Compound	Space group	Case	Functional	Remark	Result
monoclinic BaSrTi2O6 (BST50)	Cm, No. 8	-	WC	doubtful	m_h* (harmonic average over directions) 1.146 mₑ
trigonal BaSn2	P-3m1, No. 164	-	PBEsol	-	lowest ω_opt(Γ) (< 0 if imaginary) 89.65 1/cm
rhombohedral Ta2NbN3	R32, No. 155	+1.6% biaxial strain in the (10-10) plane	PBEsol	-	volume per atom 10.9 Å³/atom
BiSbTe3	P2/m	+2% uniaxial strain along [010]	PBE+D3	-	applied uniaxial stress (σ > 0 for tension) 1.019 GPa